First-principles data

Formula  System  Theory  Remark  Cu 2p3/2 core-level binding energy (CLBE, Fermi-level reference, aligned to one measured peak) [eV]  Cu 2p3/2 binding energy shift relative to the substrate peak [eV]
bare Cu(111)  surface Cu atom (bonded to 9 Cu, and to O of the adsorbate; 0.1 Å above the adsorbate-free surface's top heavy atom; one of 2 alike) beside reacted WO2Cl2 (split into ClO2W (on Cu) and Cl (on Cu)), coverage 1.14 per nm²  PBEsol ΔSCF on r2SCAN+rVV10 geometries  its lab check passed, but had no case like this; other products may be lower  932.66  -0.15